DFT results

Crystal & Space group & Case & Theory & Remark & Result \\
\hline
chalcopyrite ZnSnN₂(101) slab & - & top layer a half layer of N, then Zn, N and Sn & r2SCAN & - & tensile surface stress averaged over directions 0.4 N/m \\
Ba₇Pd(BO₃)₆(101̄1) slab & No. 148 & top layer Ba, then 2 O, from the bulk band edges & r2SCAN & - & electron affinity 2.20 eV \\
LaNiO3 & Pnma & (100) surface, ending in O over LaNiO & r2SCAN & - & work function 5.60 eV \\
TmPdGa₂(110) slab & No. 63 & top layer 2 Ga, then Pd & r2SCAN & - & tensile surface stress averaged over directions 0.6 N/m \\
MgCd3O4 & P-43m & (210) surface, ending in Cd (out of MgCd) over O, half a plane of Cd and O, from the bulk band edges & HSE06 & - & ionization potential 6.04 eV \\
B1 CdS(311) slab & - & top layer a half layer of S, then Cd & r2SCAN & - & surface energy 0.49 J/m2 \\
Pb₀.₇₅₆Ge₀.₂₄₄Se & No. 225 & random solid solution & HSE06 & The cell didn't keep the structure that is given, since the atoms of one kind of site moved 0.10 Å together, so its values are those of a distorted form & computed band gap 1.00 eV \\
Heusler Rh2MnGe & Fm-3m & (111) surface, ending in half a plane of Mn over Rh & r2SCAN & - & moment within spheres of topmost atoms (Mn) 4.19 μB; moment within spheres of topmost atoms (Rh) 0.15 μB \\
CsNiCl3-type CsCdBr₃ & - & substitutional Li impurity at the Cd site (Li_Cd) & DD-RSH-CAM & further charges may be stable & transition level above valence band (0/-1) 1.32 eV; transition level below conduction band (0/-1) 4.41 eV \\
Fe7Co & C2/m & (001) surface, ending in Fe over Fe, Fe, Fe, Fe and Co & r2SCAN & - & work function 3.85 eV \\
Al₂O₃ & No. 12 & interstitial C diffusion, θ-phase, q = -2 & r2SCAN & - & migration barrier (along [0 1 0]) 1.29 eV; upper bound on the migration barrier (within the (0 0 1) plane) 3.53 eV; upper bound on the migration barrier (in all three dimensions) 3.55 eV \\
GeO2 & - & F migration by the interstitial mechanism, α-quartz, charge +1 & CCSD(T) embedded in RPA+ & A doubles amplitude reaches 0.16, so one determinant may be a poor start; this method missed its lab check & migration barrier (along [0 0 1]) 1.45 eV \\
HfZrO₄ & No. 7 & substitutional La impurity at the Zr site next to a substitutional C impurity at the O site (La_Zr–C_O), long-range-ordered alloy & r2SCAN & - & transition level above valence band (+1/0) 2.28 eV; transition level above valence band (0/-1) 2.54 eV; transition level above valence band (-1/-3) 2.93 eV \\
YNiP(101̄4) slab & No. 194 & top layer NiP, then 2 Y & r2SCAN & - & tensile surface stress averaged over directions 0.7 N/m \\
MgZnSe2 & Pmc21 & Se vacancy, site 2a at 0 0.17 0.38 & HSE06 & - & transition level above valence band (+2/0) 1.74 eV; transition level below conduction band (+2/0) 1.26 eV; transition level above valence band (0/-1) 2.94 eV; transition level below conduction band (0/-1) 0.06 eV \\
LaMgGa(112̄1) slab & No. 189 & top layer MgGa, then La & r2SCAN & - & work function 3.44 eV \\
BeSnSb₂(001) slab & No. 122 & top layer a half layer of Sb, then BeSn, from the bulk band edges & HSE06 & - & electron affinity 4.36 eV \\
Al₃.₇₃₃Y₀.₂₆₇C₃ & No. 166 & random solid solution & r2SCAN & The semilocal gap was 0.06 eV narrower at other k-points than at the end members' valleys, so the gap is too wide by about that & formation energy -0.17 eV/atom \\
monoclinic AlNbO₄ & No. 12 & native Nb interstitial (Nbᵢ) & HSE06 & - & transition level above valence band (+5/+4) 1.77 eV; transition level below conduction band (+5/+4) 3.35 eV; transition level above valence band (+4/+3) 2.33 eV; transition level below conduction band (+4/+3) 2.78 eV; transition level above valence band (+3/+2) 3.45 eV; transition level below conduction band (+3/+2) 1.67 eV \\
α-Bi2O2(SeO3) & Aem2 & Zr on Bi's site, site 8d at 0.11 0.09 0.47 & HSE06 & further charges may be stable & transition level above valence band (+1/0) 3.05 eV; transition level below conduction band (+1/0) 1.01 eV \\
K₅AgO₂S & No. 123 & substitutional F impurity at the S site (F_S) & r²SCAN+rVV10 with HSE06 band edges & further charges may be stable & transition level above valence band (+1/0) 2.69 eV; transition level below conduction band (+1/0) 0.24 eV \\
SrCaSn₂O₆ & No. 31 & one calcium and one strontium atom with their lattice sites swapped, charge: 0 & r2SCAN & - & energy to exchange two nearby atoms 0.06 eV \\
BeCN₂ & No. 119 & native Be interstitial (Beᵢ), at the chemical potentials of the host's decomposition phases & r²SCAN with HSE06 band edges & further charges may be stable & formation energy with Fermi level in mid gap 1.93 eV \\
RbSbBrF₃(010) slab & No. 2 & top layer F, then Rb & r2SCAN & - & outer atoms move out from slab middle (F) -0.10 Å \\
Ba₂MoO₅(011) slab & No. 1 & top layer O (out of BaO), then O, MoO, Ba (out of BaO) and O & r2SCAN & - & mean surface energy 0.43 J/m²; filled surface states above valence top 0.25 eV; empty surface states below conduction bottom 0.11 eV; mean tensile surface stress averaged over directions 0.3 N/m \\
SrGe₂(101) slab & No. 62 & top layer SrGe₂, then Ge & r2SCAN & - & tensile surface stress averaged over directions 0.4 N/m \\
tetragonal Lu₂Ge₂O₇ & - & Lu vacancy migration, ion charge: 3, path: the easiest & r²SCAN on a learned potential's paths & - & migration barrier 2.60 eV \\
MgTa₂Ir₃Sb₃ & No. 9 & substitutional O impurity at the Sb site (O_Sb), 4a (0.27, 0.42, 0.75) & r²SCAN with HSE06 band edges & further charges may be stable & zero phonon line (hole capture at charge -2) 0.95 eV; relaxation energy (hole capture at charge -2) 0.08 eV; emission peak if radiative (hole capture at charge -2) 0.87 eV; emission width at 300 K (hole capture at charge -2) 0.15 eV \\
BaSrCu₂O₄(100) slab & No. 38 & top layer SrCuO₂, then BaCuO₂, from the bulk band edges & HSE06 & - & electron affinity 1.62 eV \\
CaGa2Se4 & I422 & Ni on Ga's site, in the growth that favours it most & r²SCAN+rVV10 with HSE06 band edges & - & formation energy with Fermi level in mid gap 0.88 eV \\
Pb₃O(OH)₂I₂(100) slab & No. 12 & top layer I, then Pb & r2SCAN & - & surface energy 0.21 J/m2 \\
Zr₂SeS₃ & No. 12 & native S interstitial (Sᵢ), growth conditions most conducive to defect formation & r²SCAN+rVV10 with HSE06 band edges & further charges may be stable & formation energy with Fermi level at valence band top (charge 0) 1.39 eV; formation energy with Fermi level at valence band top (charge -1) 3.01 eV; formation energy with Fermi level at valence band top (charge -2) 3.57 eV \\